[HSE06] TiNiAl₂ (110) surface in P4/mmm, #123, 4.0 Å thin film: calculated E_gap = 0.0 eV